* activated complex through which SiH2I2 and TiCl4 exchange ligands in the gas phase to form SiHClI2 and TiHCl3, singlet path: ωB97X-D3(BJ) Ti-H distance (forming bond) 1.80 Å, Mayer bond order of the developing titanium–hydrogen bond 0.43